Simulation summary

ωB97M-V/SMD//B3LYP-D4 predicts that the first transition state in the aqueous cleavage of the Si-O bond of Si(OH)F2-OSiH3 (a cluster model of SiO2) by acetic acid (3 further explicit waters, etchant at 1 mol/L, associative path; at this point: Si-O forms) has a Wiberg bond index of the Si–O bond to the leaving group of 0.73, an IAO-derived charge of the silicon center of 2.00 e, an IAO partial charge of the leaving oxygen atom of -1.02 e and a Wiberg bond order (WBO) of the forming silicon–oxygen bond of 0.25.
HISS predicts that an O vacancy in amorphous In-Zn oxide (In:Zn = 1:1) (162-atom sample no. 4, Fermi level at the conduction band minimum, against ½O2) (remark: a learned potential made the glass; not checked against measurements; the highest saddle's energy is only estimated) has a formation energy of the most stable site plus percolation barrier for migration, charge +2 of 3.84 eV.